First-principles data

Task: estimate the r2SCAN+rVV10 result for an orthorhombic (Pca2_1) Hf0.5Zr0.5O2(001) ferroelectric capacitor with Ti-terminated TiN(111) electrodes at zero bias (8 cation planes thick, ordered alloy, rock-salt TiN strained to fit the film, abrupt single-domain model, polarization counted from cubic fluorite, with 1/2 N added for each outermost cation at its top interface, polarized toward the top interface, planes counted from the interface that the polarization points away from) (remark: not checked against measurements).
Answer: out-of-plane polar cation-anion offset in cation plane 2 0.25 Å, out-of-plane polar cation-anion offset in cation plane 3 0.26 Å, out-of-plane polar cation-anion offset in cation plane 4 0.26 Å, out-of-plane polar cation-anion offset in cation plane 5 0.26 Å, out-of-plane polar cation-anion offset in cation plane 6 0.25 Å and out-of-plane polar cation-anion offset in cation plane 7 0.22 Å

Q: What does r2SCAN+rVV10 + transition-state theory with a kT/h prefactor give for a Si dangling bond (backed by three Si, a centre of the Pb family) near the interface of Si2N2O on (001)-oriented Si (0.8 Å into the Si from interface 1, total charge 0, reaction: Si• + HF → Si-F + H) (remark: one path at one site in one model; the released atom ends up bonded, not free; an end point may not be fully relaxed; not checked against measurements)?
A: The log10 of the zero-point-corrected reverse rate per second (at 125 °C) is -8.7 and the log10 of the zero-point-corrected reverse rate per second (at 400 °C) is 0.3.

Task: estimate the r2SCAN with spin–orbit coupling result for CaRhIn [Pnma] (relaxed using the r2SCAN functional, b the shortest axis and c the longest).
Answer: product ρλ of resistivity and mean free path (constant mean free path, along a) 17.6 ×10⁻¹⁶ Ω m², product ρλ of resistivity and mean free path (constant mean free path, along b) 12.9 ×10⁻¹⁶ Ω m², product ρλ of resistivity and mean free path (constant mean free path, along c) 16.9 ×10⁻¹⁶ Ω m² and product ρλ of resistivity and mean free path (constant mean free path, from the conductivity's mean over directions) 15.5 ×10⁻¹⁶ Ω m²

Task: estimate the ωB97X-D3(BJ) result for the transition state of the gas-phase protolysis Ru(CH3)Cp(CO)2 + N2H4 → Ru(NH2NH)Cp(CO)2 + CH4 (singlet path).
Answer: H-C distance (forming bond) 1.43 Å and H-C Mayer bond order (forming bond) 0.43

Q: What does r2SCAN + transition-state theory with r2SCAN vibrations give for Cu3Al [Pmmn] (0.2 at.% excess Al, with the a axis shorter than b) (remark: this method missed its lab check on diffusion in compounds; leaves out a mechanism that could be faster; a lower path may exist)?
A: The Arrhenius activation energy at 300 °C of the net-transport (not tracer) diffusivity of Cu (along c) is 1.86 eV, the log10 of the net-transport (not tracer) diffusivity of Cu in cm²/s at 100 °C (along c) is -27.0, the log10 of the net-transport (not tracer) diffusivity of Cu in cm²/s at 300 °C (along c) is -18.2, the log10 of the net-transport (not tracer) diffusivity of Cu in cm²/s at 400 °C (along c) is -15.8, the prefactor of the net-transport (not tracer) diffusivity of Cu (along c) is 0.01 cm²/s and the activation volume of the net-transport (not tracer) diffusivity of Cu (along c) is 0.85 atomic volumes.

Task: estimate the rev-vdW-DF2 result for the transition state of oxygen in-diffusion at the Ni–Si-terminated NiSi(111) surface (axes b < a < c, the most weakly bound atom of an adsorbed layer of 5.2 O atoms/nm² (4 per cell), with the others left on the surface, between its most stable site up to 2.15 Å deep and that 2.15 to 4.3 Å deep) (remark: the layer reconstructs the surface, and other reconstructions may be lower).
Answer: vibrational frequency of O in the fixed host (lower of two modes across the path) 240 cm⁻¹ and vibrational frequency of O in the fixed host (higher of two modes across the path) 620 cm⁻¹

Q: What does r2SCAN+rVV10 give for the reaction O-H* + Hf(MeCp)2Me(OMe) → O-Hf(MeCp)2(OMe)* + CH4 (Hf(MeCp)2Me(OMe) = methoxo(methyl)bis(methylcyclopentadienyl)hafnium) on amorphous Ta2O5 with 4.7 OH per 100 Å² of surface (surface cell area 1.27 nm²) (remark: this method missed its lab check on barriers; one patch of a glass that a learned potential made; the slab has a lower form)?
A: The transition-state energy (relative to the separated reactants) is -1.39 eV.

Task: estimate the a collision-limit estimate on PBE0-D3(BJ) result for the gas-phase reaction [AlMe2Br]2 → 2 AlMe2Br (remark: not checked against measurements).
Answer: log10 of an upper bound on the high-pressure rate constant in s⁻¹ (200 °C) 5.3, log10 of an upper bound on the high-pressure rate constant in s⁻¹ (300 °C) 7.6 and log10 of an upper bound on the high-pressure rate constant in s⁻¹ (400 °C) 9.3

Q: What does PBE0-D3(BJ) on r2SCAN+rVV10 geometries give for the reaction Si-O + H2O → Si-OH + H-O of one molecule with one Si-O bond in hydrogen-free a-SiOC containing 9 at.% carbon (Si42C10O64 cell) (local geometry of one site selected for a low transition state: Si–O 1.67 Å, Si–O–Si 133°, 4 O nearest neighbours at the attacked Si, 2 Si at the leaving O) (remark: the glass is a bond-switching model)?
A: The theoretical gap of the cell at Γ (before the molecule comes) is 6.71 eV, the theoretical gap of the cell at Γ (with the molecule beside it, before it reacts) is 6.34 eV, the theoretical gap of the cell at Γ (at the transition state) is 6.78 eV and the theoretical gap of the cell at Γ (in the product) is 6.84 eV.

Task: estimate the DFT-r2SCAN result for a Zn atom (bonded to 5 O; 2.94 Å from the defect) at interstitial H (charge +1; as a hydroxyl; nearest metals Zn at 2.5 Å, In at 2.7 Å, In at 2.7 Å, In at 2.7 Å and Zn at 2.9 Å) in non-crystalline In–Ga–Zn oxide with [In]:[Ga]:[Zn] = 2:1:3 (remark: not checked against measurements; a learned potential made the glass; includes a lasting rearrangement of the glass; without the cell's charged background, about 0.2 eV higher per unit of positive charge; with the core hole its sign may differ).
Answer: initial-state Zn 1s binding-energy shift (relative to its element's mean in the defect-free film) -0.21 eV and initial-state Zn 1s binding-energy shift (relative to the same atom without the defect) 0.11 eV

Task: estimate the PBE0-D3(BJ) result for the gas-phase reaction GeMe3(NHEt) → GeMe3 + NHEt (remark: not checked against measurements).
Answer: bond dissociation enthalpy at 298 K 326.9 kJ/mol and reaction entropy at 298 K and 1 bar 175 J/(mol K)

Q: What does HSE06-D3(BJ)//r2SCAN+rVV10 give for the reaction GeH2(g) + Cl* → GeH2Cl* (insertion in a surface bond) at a surface Ge atom next to Si on Cl-covered Si(001)-2×1 (2.36 nm² supercell) (remark: not checked against measurements; a barrierless path may exist)?
A: The activation barrier (from the adsorbed state) is 0.12 eV, the transition-state energy (relative to the separated reactants) is -0.53 eV, the reverse barrier is 1.72 eV and the overall barrier (largest rise from any state to a later one) is 0.12 eV.

Q: What does r2SCAN-D4//ωB97X-D3(BJ) give for gaseous W(CO)2(N2) (name: dicarbonyl(dinitrogen)tungsten) (remark: not checked against measurements)?
A: The vertical ionization energy is 7.83 eV, the adiabatic ionization energy is 7.93 eV, the vertical electron affinity is 1.81 eV, the adiabatic electron affinity is 1.89 eV and the anion vertical detachment energy is 1.92 eV.

Q: What does r2SCAN + transition-state theory with r2SCAN vibrations give for a vacant Si site on the Si-terminated (001) facet of Pt2Si in the I4/mmm structure (most stable bulk-truncated termination) (remark: this method missed its lab check on pure metals' adatoms; this ideal face wouldn't be stable in equilibrium)?
A: The log10 of the defect's own diffusion coefficient in cm²/s at 300 °C is -13.8.

Task: estimate the TASK on r2SCAN geometries result for Fd-3m Ge_(1−x)Ga_x with x = 1.56% (6.8×10²⁰ substitutional Ga atoms per cm³) (non-SOC calculation, ordered array of neutral impurities, host at its undoped r2SCAN lattice constants, conduction band edge defined at L) (remark: the same calculation in HSE06 missed its lab check; the band edge that is followed isn't the host's outermost in this method).
Answer: theoretical change in the band gap on doping (between the host-like band edges) -0.027 eV

Q: What does ωB97M-V/SMD//B3LYP-D4 give for the second transition state in the aqueous cleavage of the Si-Cl bond of SiCl2(OH)-Cl by HF (3 further explicit waters, etchant at 1 mol/L, associative path; at this point: Si-Cl breaks)?
A: The Si-Cl Wiberg bond order (bond to the leaving group) is 0.34, the intrinsic atomic orbital charge on the central Si is 1.54 e and the intrinsic atomic orbital charge on the leaving Cl is -0.64 e.